Simulation summary

According to GGA-PBEsol, the (1 0 0) surface plane of monoclinic SrCa₂Cu₉ intermetallic (C2/m, No. 12) (4.2 Å thick film) has a work function Φ of 3.3 eV. At the GGA-PBEsol level, the (1 1 0) surface plane of tetragonal ZrNbMn₂ intermetallic (P4/mmm, No. 123) (4.3 Å thick film) shows a work function Φ of 4.1 eV. According to MS0, the (112̄0) surface plane of hexagonal strontium platinum silicide SrPt₂Si (P6₂22, No. 180) (10.3 Å thick film) has a work function Φ of 3.7 eV. According to GGA-PBEsol, the (1 0 0) surface plane of tetragonal Cu₈Al intermetallic (I4/mmm, No. 139) (7.6 Å thick film) (remark: doubtful) has a work function Φ of 4.6 eV. In experiments on Sn (β (white), I41/amd), the work function is 4.42 eV (photoelectric). According to GGA-PBEsol, the (112̄0) surface plane of hcp tin (P6₃/mmc, No. 194) (8.4 Å thick film) has a work function Φ of 4.1 eV. According to r²SCAN+rVV10, the (101̄0) surface plane of trigonal Ni₂Cu₇ intermetallic (P3̄1m, No. 162) (7.5 Å thick film) has a work function Φ of 4.4 eV. At the DFT-LDA level, the (1 0 0) surface plane of monoclinic Sn₅SSe₄ (C2/m, No. 12) (18.1 Å thick film) (remark: doubtful: the cells may differ in a second way, such as a distortion that only some of them made, so their differences needn't come from the stated change) shows a work function Φ of 4.6 eV. According to HSE06 hybrid DFT, a (001)-oriented slab of Ti₂Rh₃ intermetallic (thickness ≈ 8 Å) has a work function Φ of 4.2 eV. At the r2SCAN meta-GGA level, a (110)-oriented slab of Ca₂Pd₃ intermetallic (approximately 9 Å thick, with Ba on the outermost Ca sites) shows a work function Φ of 2.6 eV. At the rev-vdW-DF2 level, the (1 0 0) surface plane of tetragonal barium copper silicide BaCuSi (P4/nmm, No. 129) (4.2 Å thick film) shows a work function Φ of 3.6 eV. At the r²SCAN-L level, the (1 0 0) surface plane of tetragonal hafnium ruthenium silicide HfRu₂Si₂ (I4/mmm, No. 139) (8.1 Å thick film) shows a work function Φ of 4.7 eV. According to GGA-PBEsol, the (1 1 0) surface plane of tetragonal Ta₄VMo intermetallic (P4/mmm, No. 123) (9.0 Å thick film) has a work function Φ of 4.8 eV. At the DFT-LDA level, the (1 0 0) surface plane of tetragonal RuRh₂Pt intermetallic (I4/mmm, No. 139) (7.6 Å thick film) shows a work function Φ of 5.4 eV. According to DFT-LDA, a (101̄0)-oriented slab of CaSn₂ intermetallic (thickness ≈ 12 Å) (remark: doubtful) has a work function Φ of 4.6 eV. According to r2SCAN meta-GGA, the (0 1 0) surface plane of orthorhombic Nb₅Mo intermetallic (Cmmm, No. 65) (13.7 Å thick film) has a work function Φ of 4.6 eV. At the HISS level, the (101̄0) surface plane of V₂GaC MAX phase (7.5 Å thick film) shows a work function Φ of 3.9 eV. According to HSE06 hybrid DFT, the (112̄0) surface plane of hexagonal lanthanum nickel copper germanide La₂NiCuGe₂ (P6̄m2, No. 187) (6.2 Å thick film) has a work function Φ of 3.5 eV. At the r2SCAN meta-GGA level, the (100) surface of MnFe3 (I4/mmm) (3.4 Å film) shows a work function Φ of 4.5 eV. According to HSE06 hybrid DFT, a (110) film of NbWMo (about 8 Å thick ({10-10} on the underlying hexagonal axes), with Ta for the outermost W) has a work function Φ of 3.8 eV. At the vdW-DF-cx level, the (1 0 0) surface plane of tetragonal BaRhIrSn₂ intermetallic (P4/nmm, No. 129) (9.2 Å thick film) shows a work function Φ of 3.3 eV. According to GGA-PBEsol, the (1 0 0) surface plane of monoclinic TiMo₈ intermetallic (C2/m, No. 12) (18.0 Å thick film) has a work function Φ of 4.1 eV. According to r2SCAN meta-GGA, the (112̄0) surface plane of hexagonal vanadium silver gallium carbide V₄AgGaC₂ (P6̄m2, No. 187) (4.3 Å thick film) has a work function Φ of 4.0 eV. At the GGA-PBEsol level, the (0 1 0) surface plane of orthorhombic chromium cobalt phosphide CrCoP (Pnma, No. 62) (5.2 Å thick film) shows a work function Φ of 4.8 eV. According to r2SCAN meta-GGA, a (001) film of BaCaSn (about 10 Å thick, with Pd for the outermost Ba) has a work function Φ of 3.4 eV.